First-principles data

Within DFT (PBEsol), Pb2CdSn3S6 (P-1) is found to have a lattice constant a of 4.087 Å, a lattice constant b of 8.175 Å and a lattice constant c of 9.093 Å.

Cd3Zn4O7 (Cm) was studied in r2SCAN meta-GGA, where its lattice constant a equals 14.64 Å, its lattice constant b equals 3.344 Å and its lattice constant c equals 8.281 Å.

Within r2SCAN meta-GGA, a Cd dopant on an In site in Ba2In2O5 (P4/mmm) (1 in 8) is found to have a lattice constant a of 4.213 Å, a lattice constant c of 8.374 Å, a mean distance from the doped site to its 5 nearest neighbours of 2.178 Å and a change in volume per atom of 0.349 %.

A Bi dopant on a Pt site (site 4 of 4) in VPt4S3Se7 (Cm) (12.5% Bi) was studied in rVV10, where its lattice constant a equals 22.19 Å, its lattice constant b equals 3.739 Å, its lattice constant c equals 8.386 Å, its mean distance from the doped site to its 6 nearest neighbours equals 2.825 Å and its change in volume per atom equals 3.588 %.

Within r2SCAN meta-GGA, a Co dopant on a Ga site in alpha-Ga2O3 (1 in 16) is found to have a lattice constant a of 4.973 Å, a lattice constant c of 13.41 Å, a mean distance from the doped site to its 6 nearest neighbours of 1.939 Å and a change in volume per atom of -0.731 %.

Within r2SCAN meta-GGA, TaWMo (Fmm2) is found to have a lattice constant a of 3.197 Å, a lattice constant b of 4.573 Å, a lattice constant c of 13.50 Å, a density of 15.50 g/cm³, a mean distance to the nearest neighbour of 2.730 Å and a shortest distance between two atoms of 2.703 Å.

Within r2SCAN meta-GGA, a Ge dopant on a Ga site in Cu2InGaO4 (P-3m1) (1 in 4) is found to have a lattice constant a of 3.151 Å, a lattice constant c of 11.62 Å, a mean distance from the doped site to its 6 nearest neighbours of 2.017 Å and a change in volume per atom of 1.171 %.

A vanadium dopant on a Cd site (next to 3 S and 1 Te) in MgCd2STe2 (P3m1) (1 in 8) was studied in r2SCAN meta-GGA, where its lattice constant a equals 4.440 Å, its lattice constant c equals 10.85 Å, its mean distance from the doped site to its 4 nearest neighbours equals 2.544 Å and its change in volume per atom equals -1.264 %.

S substituting for O in Cu3BiO4 (Pm-3n) (1 in 16) was studied in r2SCAN meta-GGA, where its lattice constant a equals 5.762 Å, its mean distance from the doped site to its 3 nearest neighbours equals 2.194 Å and its change in volume per atom equals 3.584 %.

CsRu2As2 (I4/mmm) was studied in r2SCAN meta-GGA, where its lattice constant a equals 4.087 Å, its lattice constant c equals 14.63 Å, its density equals 6.589 g/cm³, its mean distance to the nearest neighbour equals 2.679 Å and its mean distance from As to its 4 nearest neighbours equals 2.415 Å.

Within r2SCAN meta-GGA, Ba substituting for La in LaIr2Zn2B (P4/mmm) (1 in 4) is found to have a lattice constant a of 4.153 Å, a lattice constant c of 5.796 Å, a mean distance from the doped site to its 18 nearest neighbours of 3.349 Å and a change in volume per atom of 1.394 %.

Within r2SCAN meta-GGA, BaZnGa (P6_3/mmc) is found to have a lattice constant a of 4.398 Å and a lattice constant c of 10.28 Å.

Experimentally, Na2Se (Fm-3m) has a = 6.823 Å (antifluorite). Within r2SCAN meta-GGA, antifluorite Na2Se is found to have a lattice constant a of 6.778 Å.

Within HSE06 hybrid DFT, K2YO6I (Fm-3m) is found to have a lattice constant a of 8.215 Å, a density of 4.673 g/cm³, a mean distance to the nearest neighbour of 2.114 Å and a shortest distance between two atoms of 1.869 Å.

Within r2SCAN meta-GGA, Ta3Mo5 (I4mm) is found to have a lattice constant a of 4.520 Å, a lattice constant c of 12.86 Å, a density of 12.93 g/cm³, a mean distance to the nearest neighbour of 2.751 Å and a shortest distance between two atoms of 2.729 Å.

Within r2SCAN meta-GGA, Fe4Co3Ni3 (Pm) is found to have a lattice constant a of 2.464 Å, a lattice constant b of 4.138 Å and a lattice constant c of 11.03 Å.

An Al dopant on a Cd site (site 2 of 2) in ordered Mg0.4Cd0.6S (R-3m) (1 in 9) was studied in r2SCAN meta-GGA, where its lattice constant a equals 3.781 Å, its lattice constant c equals 46.19 Å, its mean distance from the doped site to its 6 nearest neighbours equals 2.500 Å and its change in volume per atom equals -0.973 %.

AgAl4 (C2/m) was studied in r2SCAN meta-GGA, where its lattice constant a equals 8.989 Å, its lattice constant b equals 4.037 Å and its lattice constant c equals 6.361 Å.

A Sb dopant on a Ru site in orthorhombic RuB2 (25% Sb) was studied in r2SCAN meta-GGA, where its lattice constant a equals 2.922 Å, its lattice constant b equals 4.779 Å, its lattice constant c equals 4.133 Å, its mean distance from the doped site to its 8 nearest neighbours equals 2.357 Å and its change in volume per atom equals 7.109 %.

YMn2Al2C (P4/mmm) was studied in r2SCAN meta-GGA, where its lattice constant a equals 3.889 Å and its lattice constant c equals 5.678 Å.

A Ga dopant on a Pb site (site 1 of 3) in Pb3CdSn2Se6 (P1) (1 in 6) was studied in r2SCAN meta-GGA, where its lattice constant a equals 4.204 Å, its lattice constant b equals 7.435 Å, its lattice constant c equals 11.36 Å, its mean distance from the doped site to its 6 nearest neighbours equals 2.965 Å and its change in volume per atom equals -2.383 %.

Sr3AgIn (Cmcm) was studied in r2SCAN meta-GGA, where its lattice constant a equals 5.737 Å, its lattice constant b equals 22.19 Å, its lattice constant c equals 5.729 Å, its density equals 4.423 g/cm³, its mean distance to the nearest neighbour equals 3.406 Å and its shortest distance between two atoms equals 3.378 Å.

Co2Pd9Au (P4/mmm) was studied in DFT (PBEsol), where its lattice constant a equals 3.840 Å and its lattice constant c equals 11.56 Å.

Within r2SCAN meta-GGA, Fe3Co2Pd (P4/mmm) is found to have a lattice constant a of 2.798 Å, a lattice constant c of 9.369 Å, a density of 8.870 g/cm³, a mean distance to the nearest neighbour of 2.487 Å and a shortest distance between two atoms of 2.450 Å.